{"compound": "Bi2InSb3Te9", "system": "free-standing 2D crystal", "method": "HSE06@PBE", "calculated direct band gap [eV]": 1.138}
{"compound": "TiCo6Pb3Si3", "space_group": "P3m1", "method": "r2SCAN meta-GGA", "DOS within ~0.4 eV of EF [states/eV per atom]": 0.803}
{"compound": "rhodium silicide", "space_group": "P2_1/c", "system": "-0.75% (001) biaxial strain", "method": "DFT (PBE)", "DOS within ~0.2 eV of EF [states/eV per atom]": 0.098, "E_strain [meV atom⁻¹]": 1.733, "avg. in-plane stress (+ = tension) [GPa]": -2.695}
{"compound": "HfVMo2N4", "space_group": "Pmm2", "method": "WC", "remark": "doubtful: it includes the strain energy of another functional's geometry", "heat of formation [eV atom⁻¹]": -0.99}
{"compound": "stannic oxide", "space_group": "C2/c", "lab value": "SnO2 (tetragonal, P42/mnm): formation enthalpy = -580.7 kJ/mol (298 K)", "method": "rev-vdW-DF2", "heat of formation [eV atom⁻¹]": -1.55}
{"compound": "HgZnSSe", "space_group": "P3m1", "method": "HSE06 hybrid DFT", "calculated bandgap energy [eV]": 0.83}
{"compound": "CsKPtF6", "space_group": "F-43m", "method": "rSCAN", "calculated bandgap energy [eV]": 3.22}
{"compound": "B2 AlRh", "method": "PET-OMat-S (machine-learned potential)", "polycrystalline shear modulus in the Voigt-Reuss-Hill approximation [GPa]": 92.50, "aggregate Young's modulus Y (VRH) [GPa]": 238.7, "C11 [GPa]": 288.4, "C12 [GPa]": 140.1, "C44 [GPa]": 107.3, "Poisson's ratio (Voigt–Reuss–Hill average)": 0.290}
{"compound": "KLaTiO4", "space_group": "P4/nmm", "method": "DFT (PBEsol)", "softest optical mode frequency at q = 0 (negative if unstable) [cm⁻¹]": 60.90, "direction-averaged optical dielectric constant": 4.553, "direction-averaged n(0)": 2.134, "double refraction (ne − no)": -0.134}
{"compound": "rutile TiO2", "space_group": "P42/mnm", "lab value": "smallest direct gap = 3.2 eV (rutile)", "method": "mBJ", "calculated direct band gap [eV]": 2.760}
{"compound": "Ga5AlSbAs5", "space_group": "Pm", "method": "PET-OMat-S (machine-learned potential)", "polycrystalline shear modulus in the Voigt-Reuss-Hill approximation [GPa]": 35.83, "aggregate Young's modulus Y (VRH) [GPa]": 88.72, "Poisson's ratio (Voigt–Reuss–Hill average)": 0.238, "empirical Vickers hardness estimate [GPa]": 5.410, "isotropic aggregate VP [km s⁻¹]": 4.633, "transverse sound velocity vt of the polycrystalline aggregate [km s⁻¹]": 2.716}
{"compound": "InGaPSb", "space_group": "P3m1", "system": "at 3 gigapascals", "method": "DFT (PBEsol)", "volume [Å^3/atom]": 25.6}
{"compound": "Y2InGaO6", "space_group": "P-6m2", "system": "at 16 gigapascals", "method": "HSE06@PBE", "calculated bandgap energy [eV]": 4.38}
{"compound": "InWO3", "space_group": "Pm-3m", "system": "+1.5% uniaxial strain along [001], other dimensions held", "method": "PET-OMat-S (machine-learned potential)", "E_strain [meV atom⁻¹]": 2.715, "axial stress under uniaxial loading (tensile positive) [GPa]": 4.095}
{"compound": "FeCo2Ni", "space_group": "P4/mmm", "system": "lattice fixed to that of FePt2Ni", "method": "DFT-LDA", "calculated bandgap energy [eV]": 0.00}
{"compound": "TiCr2Ge6", "space_group": "C222", "system": "-4.5% (001) biaxial strain", "method": "DFT (PBE)", "longest Ge–X distance (X = first-shell neighbor) [angstrom]": 2.676, "perpendicular strain ε⊥ along the (001) normal [%]": 2.127}